Formula; Case; Method; Remark; Result
CH on Ru/Si-terminated RuSi(110) (CsCl prototype); -; rev-vdW-DF2; -; "net adsorbate charge (Bader partitioning of the electron density) -1.06 e; ΔΦ (after minus before adsorption) at one adsorbate per 0.97 nm² -0.12 eV; top harmonic vibrational frequency of the adsorbed species 3014 cm-1"
H2O2 adsorbate on a clean TiO2(101) substrate (anatase phase); non-dissociative adsorption, θ = 0.86 nm⁻²; r2SCAN+rVV10; -; "Bader net charge on the adsorbed molecule or its fragments 0.01 e; vacuum level shift upon adsorption 0.15 eV"
Ru(tmm)(CO)3 adsorbed on Ru(0001) precovered with 3.8 NH per nm²; 1.59 nm² cell, tmm: trimethylenemethane; rev-vdW-DF2; an adsorbed state may be short-lived; "net adsorbate charge (Bader partitioning of the electron density) -1.21 e; adsorption-induced work function change 0.01 eV; top harmonic vibrational frequency of the adsorbed species 3103 cm-1"
SiMe3(OMe) adsorbed on bare RuAl(110); non-dissociative adsorption, θ = 1.00 nm⁻²; r2SCAN+rVV10; at best metastable, as a reacted form is lower in r2SCAN+rVV10; "Bader net charge on the adsorbed molecule or its fragments -0.02 e; work function change upon adsorption -1.22 eV"
cyclo[CCHCHCHCH] adsorbed on Si-terminated ZrSi2(021) (axes c < a < b); -; rev-vdW-DF2; -; "net adsorbate charge (Bader partitioning of the electron density) -1.18 e; ΔΦ (after minus before adsorption) at one adsorbate per 0.92 nm² -0.59 eV; top harmonic vibrational frequency of the adsorbed species 3142 cm-1"
Hf(HBr)NBr adsorbed on Hf/N-terminated HfN(100); -; rev-vdW-DF2; the program warned about an electronic state; "net adsorbate charge (Bader partitioning of the electron density) -0.81 e; ΔΦ (after minus before adsorption) at one adsorbate per 1.03 nm² 1.00 eV; top harmonic vibrational frequency of the adsorbed species 1100 cm-1"
O adatom on a bare Co(0001) slab; surface coverage 1.19 /nm²; r2SCAN+rVV10; -; "Bader net charge on the adsorbed molecule or its fragments -1.02 e; work function change upon adsorption 0.14 eV; unsigned net spin moment of the adsorbate by Hirshfeld population analysis 0.22 μB"
Al(NMe2)3 adsorbed on fluorinated monoclinic HfO2(-111), with 18.3 F per nm²; non-dissociative adsorption, θ = 0.76 nm⁻²; r2SCAN+rVV10; "the surface is metastable, as it has a lower form; a bond of the surface opens"; "Bader net charge on the adsorbed molecule or its fragments 0.32 e; vacuum level shift upon adsorption -0.28 eV"
CH3CH2CH2CH2/C49-TiSi2(021) (Si-terminated, a < c < b); -; rev-vdW-DF2; -; "net adsorbate charge (Bader partitioning of the electron density) -0.67 e; ΔΦ (after minus before adsorption) at one adsorbate per 1.36 nm² -0.38 eV; top harmonic vibrational frequency of the adsorbed species 3003 cm-1"
HCOOH adsorbed on Cl-precovered Mo(110) with 8.0 Cl atoms per nm²; periodic surface cell of 1.12 square nanometres; rev-vdW-DF2; -; "net adsorbate charge (Bader partitioning of the electron density) -0.94 e; adsorption-induced work function change -0.12 eV; top harmonic vibrational frequency of the adsorbed species 3421 cm-1"
Rh(acac)3 adsorbed on Rh(111) precovered with 3.8 CO per nm²; 1.57 nm² cell, acac: acetylacetonate; rev-vdW-DF2; -; "net adsorbate charge (Bader partitioning of the electron density) -0.34 e; adsorption-induced work function change -1.81 eV; top harmonic vibrational frequency of the adsorbed species 3114 cm-1"
SiH3(NMe2) adsorbed on a free monolayer of MoS2; non-dissociative adsorption, θ = 0.72 nm⁻²; r2SCAN+rVV10; -; "Bader net charge on the adsorbed molecule or its fragments 0.02 e; vacuum level shift upon adsorption -0.17 eV"
SiH2F adsorbed on the (110) facet of Mo3Si with Si as the terminating layer; -; rev-vdW-DF2; -; "net adsorbate charge (Bader partitioning of the electron density) -0.34 e; ΔΦ (after minus before adsorption) at one adsorbate per 1.35 nm² 0.33 eV; top harmonic vibrational frequency of the adsorbed species 2086 cm-1"
SiOH adsorbed on Si-terminated tetragonal MoSi2(112); -; rev-vdW-DF2; the surface itself rearranges; "net adsorbate charge (Bader partitioning of the electron density) 0.00 e; ΔΦ (after minus before adsorption) at one adsorbate per 1.24 nm² 0.06 eV; top harmonic vibrational frequency of the adsorbed species 3639 cm-1"
adsorbed Co(CH2CHCH2)(CO) on CoSi(100) (mixed Co/Si termination, 12.8 Si/nm² preadsorbed); periodic surface cell of 1.17 square nanometres; rev-vdW-DF2; -; "net adsorbate charge (Bader partitioning of the electron density) -0.99 e; adsorption-induced work function change 0.01 eV; top harmonic vibrational frequency of the adsorbed species 3103 cm-1"
HF on hydroxylated bixbyite Y2O3(111) with 3.1 bridging OH per nm²; non-dissociative adsorption, θ = 0.52 nm⁻²; r2SCAN+rVV10; "at best metastable, as a reacted form is lower in r2SCAN+rVV10; a bond of the surface opens"; "Bader net charge on the adsorbed molecule or its fragments -0.09 e; vacuum level shift upon adsorption 0.44 eV"
acetic acid adsorbed on a free sheet of graphene; non-dissociative adsorption, θ = 0.77 nm⁻²; r2SCAN+rVV10; -; "Bader net charge on the adsorbed molecule or its fragments -0.01 e; work function change upon adsorption -0.05 eV"
adsorbed HCl on NiSi(111) (mixed Ni/Si termination, 2.6 Si/nm² preadsorbed); periodic surface cell of 1.16 square nanometres; rev-vdW-DF2; -; "net adsorbate charge (Bader partitioning of the electron density) -0.08 e; adsorption-induced work function change 0.30 eV; top harmonic vibrational frequency of the adsorbed species 2509 cm-1"
NHN/β-Mo2N(001) (mixed Mo/N termination); -; rev-vdW-DF2; -; "net adsorbate charge (Bader partitioning of the electron density) -1.17 e; ΔΦ (after minus before adsorption) at one adsorbate per 1.08 nm² -0.06 eV; top harmonic vibrational frequency of the adsorbed species 3308 cm-1"
Ga(NMe2)3 adsorbed on hydroxylated β-Ga2O3(010), with 5.8 terminal OH and 5.8 bridging OH per nm²; non-dissociative adsorption, θ = 0.73 nm⁻²; r2SCAN+rVV10; at best metastable, as a reacted form is lower in r2SCAN+rVV10; "Bader net charge on the adsorbed molecule or its fragments 0.14 e; vacuum level shift upon adsorption -0.23 eV"
Cp adsorbed on Al/Ni-terminated NiAl(110) precovered with 2.1 I per nm²; periodic surface cell of 0.94 square nanometres; rev-vdW-DF2; -; "net adsorbate charge (Bader partitioning of the electron density) -0.91 e; adsorption-induced work function change -0.45 eV; top harmonic vibrational frequency of the adsorbed species 3102 cm-1"
CH3C(CH2)(CH3)NH2 on the (111) surface of copper; -; rev-vdW-DF2; -; "net adsorbate charge (Bader partitioning of the electron density) -0.17 e; ΔΦ (after minus before adsorption) at one adsorbate per 0.9 nm² -1.13 eV; top harmonic vibrational frequency of the adsorbed species 3376 cm-1"
CH3CNCH2 adsorbed on Ni-terminated δ-Ni2Si(100) (axes b < a < c); -; rev-vdW-DF2; -; "net adsorbate charge (Bader partitioning of the electron density) -0.21 e; ΔΦ (after minus before adsorption) at one adsorbate per 1.05 nm² -0.80 eV; top harmonic vibrational frequency of the adsorbed species 3090 cm-1"
O3 adsorbed on dried amorphous SiO2, with strained, exposed Si and 1.4 free OH per nm²; coverage 0.69 per nm², intact; r2SCAN+rVV10; "one small patch, and a learned potential made the glass; the surface is metastable, as it has a lower form"; "Bader net charge on the adsorbed molecule or its fragments -0.54 e; vacuum level shift upon adsorption -0.15 eV; unsigned net spin moment of the adsorbate by Hirshfeld population analysis 0.57 μB"